Simulation summary

trigonal Hf3TaAl2C2 (P3m1, #156)
functional: r2SCAN+rVV10
volume: 15.8 Å³ per atom

C11b WSi2, isolated Zr impurity
functional: DFT-r2SCAN
heat of solution of Zr: -0.30 eV
heat of solution of Zr at saturation: 1.68 eV
change of volume by one atom of Zr: 7.6 Å³

La2Pt2O7 (Fd-3m)
functional: DFT-r2SCAN
volume: 13.3 Å³ per atom

tetragonal TiSn2O6 (P4_2/mnm, #136)
functional: DFT-r2SCAN
energy to sulfide it with H2S: -0.15 eV per H₂S